Calculated properties

PET-MAD-S 1.6 (machine-learned potential) run on LaRhAl5 (P4/mmm), Hg substituting for Al (3-fold site), 1 in 20 finished: substitution energy = 0.69 eV
r2SCAN meta-GGA run on Pt5Sn2 (P4/mmm, #123), Pd_Pt (12-fold site), site fraction 1/20 finished: substitution energy = -0.30 eV
HSE06 hybrid DFT run on Cs2PdTe2 (Pbam, #55), Ga_Pd, site fraction 1/8 finished: substitution energy = 1.85 eV
HSE06 hybrid DFT run on Li2Sb (P31c), Cu substituting for Li (13-fold site), 1 in 36 (remark: doubtful) finished: substitution energy = 1.32 eV
r2SCAN meta-GGA run on ScAlO3 perovskite (Pnma), P substituting for Al, 1 in 8 finished: substitution energy = 7.53 eV
r²SCAN+SOC run on BaHgSnS4 (Ama2, #40), K_Ba, site fraction 1/4 finished: substitution energy = 3.85 eV
DFT-LDA run on InGaSb2 (Pm, #6), S_Sb (site 5 of 6), site fraction 1/12 (remark: doubtful: it includes the strain energy of another functional's geometry) finished: substitution energy = -0.63 eV
PET-OMat-S (machine-learned potential) run on TaCo2Al (Fm-3m, #225), Y_Ta, site fraction 1/8 finished: substitution energy = 0.27 eV
DFT (PBEsol) run on Y2Ni3TiGe4 (P-4m2, #115), Mn_Ni (8-fold site), site fraction 1/12 (remark: doubtful) finished: substitution energy = 0.64 eV
optB88-vdW run on RuNiCu2Al4 (Amm2, #38), Cd_Al (site 1 of 2), site fraction 1/16 (remark: doubtful: it includes the strain energy of another functional's geometry) finished: substitution energy = 1.40 eV
TM run on γ-TiAl (P4/mmm), Mn substituting for Al, 1 in 16 (remark: doubtful: it includes the strain energy of another functional's geometry) finished: substitution energy = 0.75 eV
HSE06 hybrid DFT run on Mo4Co4GeSi3 (C2), As substituting for Si (site 1 of 2), 1 in 9 finished: substitution energy = 2.01 eV
DFT (PBEsol) run on VNiP (P-62m), Se substituting for P (3-fold site), 1 in 9 finished: substitution energy = 1.94 eV
DFT (PBEsol) run on KNaCdSnS4 (I-4, #82), Au_Cd, site fraction 1/4 finished: substitution energy = 1.64 eV
r²SCAN+rVV10 run on La3CSb (P63/mmc, #194), Bi_Sb, site fraction 1/6 finished: substitution energy = 0.36 eV
WC run on MgCu2SiSe4 (Pmn21), Au substituting for Si, 1 in 4 (remark: doubtful: it includes the strain energy of another functional's geometry) finished: substitution energy = 2.70 eV
HSE06 hybrid DFT run on alpha-silver gallium oxide, Ti_Ag, site fraction 1/7 (remark: doubtful: it includes the strain energy of another functional's geometry) finished: substitution energy = -1.18 eV
DFT (PBEsol) run on MgS (magnesium sulphide) (Pmmn, #59), Bi_Mg (site 2 of 2), site fraction 1/24 finished: substitution energy = 3.50 eV
PBEsol+D3(BJ) run on Cd5Hg3S8 (P3m1, #156), I_S (site 3 of 8), site fraction 1/24 (remark: doubtful: it includes the strain energy of another functional's geometry) finished: substitution energy = 0.65 eV
SCAN+rVV10 run on Al3B2P5 (R3m, #160), Ga_Al (site 2 of 3), site fraction 1/9 (remark: doubtful: it includes the strain energy of another functional's geometry) finished: substitution energy = 0.42 eV
MS-PBEl run on MnTa2S4Se2 (P3m1, #156), Zr_Ta (site 1 of 2), site fraction 1/8 (remark: not the ground state; doubtful: it includes the strain energy of another functional's geometry) finished: substitution energy = -0.91 eV
r²SCAN+rVV10 run on CaAl2O4 (monocalcium aluminate) (P21/m, #11), Cd_Ca, site fraction 1/4 finished: substitution energy = 4.47 eV
HSE06 hybrid DFT run on La3Al2 (P4/mbm), Zr substituting for La (6-fold site), 1 in 18 (remark: doubtful: it includes the strain energy of another functional's geometry) finished: substitution energy = 0.85 eV
r2SCAN meta-GGA run on Zr5Ru6Al (C2/m, #12), Hf_Zr (site 3 of 3), site fraction 1/10 finished: substitution energy = -0.29 eV